Computed values

(101) surface of α-cristobalite SiO2 with a single-silanol density of 4.9 nm⁻², O atom (in CH3O3S; bonded to S, and to Si of the surface) of the adsorbed product of the step OH* + MeSO3H → O3SMe* + H2O, θ = 0.61 nm⁻² by PBEsol ΔSCF on r2SCAN+rVV10 geometries (remark: its lab check passed, but had no case like this; the product may have lower forms) -> core-level O 1s binding energy (from the vacuum level of the adsorbate-free surface, calibrated to one measured line) 539.24 eV, core-level O 1s binding-energy shift (relative to the substrate's own line) 1.30 eV
clean (110) surface of NiAl, O atom (in C3NiO3; bonded to C; O-C 1.17 Å; one of 2 alike) of reacted Ni(CO)4 (split into C3NiO3 (on Al and Ni) and CO (on Ni)), θ = 1.08 nm⁻² by r2SCAN ΔSCF on r2SCAN+rVV10 geometries (remark: its lab check passed, but had no case like this; other products may be lower) -> core-level O 1s binding energy (from the Fermi level, calibrated to one measured line) 531.36 eV
bare Ir(111) surface, O atom (bonded to 2 O, and to Ir of the surface) of intact adsorbed O3, θ = 0.98 nm⁻² by r2SCAN ΔSCF on r2SCAN+rVV10 geometries (remark: at best metastable, as a reacted form is lower) -> core-level O 1s binding energy (from the Fermi level, calibrated to one measured line) 532.77 eV
MgO(111) (hydroxylated, bridging OH: 13.1 nm⁻²), surface O atom (bonded to 2 H and 3 Mg; donating an H bond to Cl, donating an H bond to O; 0.2 Å above the adsorbate-free surface's top heavy atom) beside intact adsorbed TiCl4, θ = 1.09 nm⁻² by r2SCAN ΔSCF on r2SCAN+rVV10 geometries (remark: its lab check passed, but had no case like this; a bond of the surface opens) -> core-level O 1s binding energy (from the vacuum level of the adsorbate-free surface, calibrated to one measured line) 536.31 eV, core-level O 1s binding-energy shift (relative to the substrate's own line) 4.08 eV, initial-state part of the O 1s shift (relative to the substrate's own line) 3.30 eV, final-state (screening) part of the O 1s shift (relative to the substrate's own line) 0.78 eV
Si(110) surface with each outermost Si atom capped by one H atom, O atom (in C2H5O2; bonded to H and C) of reacted acetic acid (turned into C2H5O2 (with H from the slab, on Si)), θ = 0.80 nm⁻² by PBEsol ΔSCF on r2SCAN+rVV10 geometries (remark: other products may be lower) -> core-level O 1s binding energy (from the vacuum level of the adsorbate-free surface, calibrated to one measured line) 537.59 eV
bare monoclinic-phase HfO2 (001) substrate, O atom (in CH3O; bonded to C, and to Hf of the surface; accepting an H bond from O) of reacted MeOH (split into CH3O (on Hf) and H (on O)), θ = 0.95 nm⁻² by r2SCAN ΔSCF on r2SCAN+rVV10 geometries (remark: its lab check passed, but had no case like this; the surface is metastable, as it has a lower form; other products may be lower) -> core-level O 1s binding energy (from the vacuum level of the adsorbate-free surface, calibrated to one measured line) 536.98 eV, core-level O 1s binding-energy shift (relative to the substrate's own line) 0.93 eV, initial-state part of the O 1s shift (relative to the substrate's own line) 0.15 eV, final-state (screening) part of the O 1s shift (relative to the substrate's own line) 0.78 eV
hydroxylated α-Al2O3 (0001) facet with bridge-bonded OH at a surface concentration of 15.3/nm², surface O atom (bonded to Al, and to W of the adsorbate; 0.5 Å above the adsorbate-free surface's top heavy atom) beside the adsorbed product of the step O-H* + WF6 → O-WF5* + HF, θ = 0.73 nm⁻² by HSE06 ΔSCF on r2SCAN+rVV10 geometries (remark: its lab check passed, but had no case like this; the product may have lower forms) -> core-level O 1s binding energy (from the vacuum level of the adsorbate-free surface, calibrated to one measured line) 535.77 eV, core-level O 1s binding-energy shift (relative to the substrate's own line) 1.62 eV
bare Rh(111), O atom (bonded to Ru, and to 2 Rh of the surface; one of 2 alike) of intact adsorbed RuO4, coverage 1.01 per nm² by RPBE ΔSCF on r2SCAN+rVV10 geometries (remark: its lab check passed, but had no case like this; partly dissociated, with a bond stretched by over 18%; at best metastable, as a reacted form is lower) -> core-level O 1s binding energy (from the Fermi level, calibrated to one measured line) 529.70 eV
Si0.5Ge0.5(100)-(2×1), with one H on each dimer atom, O atom (in C3H7O2; bonded to C, and to Si of the surface) of reacted EtCOOH (turned into C3H7O2 (with H from the slab, on Si)), coverage 0.82 per nm² by PBEsol ΔSCF on r2SCAN+rVV10 geometries (remark: one random arrangement of the alloy; other products may be lower) -> core-level O 1s binding energy (from the vacuum level of the adsorbate-free surface, calibrated to one measured line) 536.45 eV
bare amorphous InGaZnO4, surface O atom (bonded to 2 Zn, and to Cl of the adsorbate; 0.9 Å below the adsorbate-free surface's top heavy atom) beside reacted Cl2 (split into Cl (on Zn) and Cl (on O and Zn)), coverage 0.86 per nm² by r2SCAN ΔSCF on r2SCAN+rVV10 geometries (remark: its lab check passed, but had no case like this; one small patch, and a learned potential made the glass; other products may be lower; less sure, as electrons probably drifted into a level that the hole pulls down) -> core-level O 1s binding energy (from the vacuum level of the adsorbate-free surface, calibrated to one measured line) 538.27 eV, core-level O 1s binding-energy shift (relative to the substrate's own line) 2.24 eV, final-state (screening) part of the O 1s shift (relative to the substrate's own line) 0.15 eV
Mo(110) with half a monolayer of O adsorbed at three-fold hollows in a (2×1) pattern, surface O atom (bonded to 3 Mo, and to Si of the adsorbate; 0.3 Å above the adsorbate-free surface's top heavy atom) beside reacted SiH3(NiPr2) (split into C6H16NSi (on O) and H (on Mo)), θ = 0.89 nm⁻² by r2SCAN ΔSCF on r2SCAN+rVV10 geometries (remark: its lab check passed, but had no case like this; other products may be lower) -> core-level O 1s binding energy (from the Fermi level, calibrated to one measured line) 531.43 eV
clean (010)-oriented NiSi surface (Pnma convention, b shorter than a and c), O atom (in Cl3OW; bonded to W, and to Si of the surface) of reacted WOCl4 (split into Cl3OW (on Ni and Si) and Cl (on Si)), θ = 0.89 nm⁻² by RPBE ΔSCF on r2SCAN+rVV10 geometries (remark: its lab check passed, but had no case like this; the thin slab distorts; the surface is metastable, as it has a lower form; other products may be lower) -> core-level O 1s binding energy (from the Fermi level, calibrated to one measured line) 530.72 eV
clean (10-10) surface of AlN, O atom (bonded to H and C, and to Al of the surface) of intact adsorbed EtOH, θ = 1.08 nm⁻² by r2SCAN ΔSCF on r2SCAN+rVV10 geometries (remark: its lab check passed, but had no case like this; at best metastable, as a reacted form is lower) -> core-level O 1s binding energy (from the vacuum level of the adsorbate-free surface, calibrated to one measured line) 539.66 eV
Ru(0001) with one fcc-bound H atom per top-layer Ru atom, O atom (bonded to Ru, and to Ru of the surface; one of 2 alike) of intact adsorbed RuO4, θ = 0.99 nm⁻² by PBEsol ΔSCF on r2SCAN+rVV10 geometries (remark: its lab check passed, but had no case like this; at best metastable, as a reacted form is lower) -> core-level O 1s binding energy (from the Fermi level, calibrated to one measured line) 529.77 eV
hydroxylated monoclinic ZrO2(-111), with 4.5 bridging OH per nm², surface O atom (bonded to O and 3 Zr; 2.7 Å below the adsorbate-free surface's top heavy atom) beside reacted XeF2 (split into Xe (with no bond to the surface) and 2 × F (on Zr)), coverage 0.75 per nm² by HSE06 ΔSCF on r2SCAN+rVV10 geometries (remark: its lab check passed, but had no case like this; other products may be lower) -> core-level O 1s binding energy (from the vacuum level of the adsorbate-free surface, calibrated to one measured line) 536.82 eV, core-level O 1s binding-energy shift (relative to the substrate's own line) 2.19 eV
TiN(001)/amorphous HfO2/TiN(001), O atom (bonded to 4 Hf at 2.04 to 2.83 Å; 2.6 Å from the defect's centre; 4.5 Å into the amorphous HfO2 from the electrode's outer plane) at an O vacancy (4.3 Å into the amorphous HfO2 from the electrode's outer plane) in a stack by r2SCAN ΔSCF (remark: atoms' shifts narrowly missed their lab check; one small model of the interface; the stack has a lower, rebuilt form; the oxide's binding energies are probably too high) -> core-level O 1s binding energy (from the Fermi level, calibrated to one measured line) 531.22 eV
a-Si3N4 with 4.3 NH2 sites and 4.3 NH sites per nm² of surface, O atom (in C9H10O2Ru; bonded to C) of reacted RuCpEt(CO)2 (inserted into a surface Si-N bond), θ = 0.86 nm⁻² by HSE06 ΔSCF on r2SCAN+rVV10 geometries (remark: its lab check passed, but had no case like this; one small patch, and a learned potential made the glass; the surface is metastable, as it has a lower form; other products may be lower) -> core-level O 1s binding energy (from the vacuum level of the adsorbate-free surface, calibrated to one measured line) 536.31 eV